crystal	symmetry	functional	lowest ω_opt(Γ) (< 0 if imaginary) [cm^-1]
InAlPBi	R3m	PBEsol	41.46
scandium aluminate	R3c	PET-OMat-S (machine-learned potential)	228.3
WGa2B2	Imm2	MACE-MPA-0 (machine-learned potential)	79.53
VTa4N5	I4/m	SevenNet-l3i5 (machine-learned potential)	63.22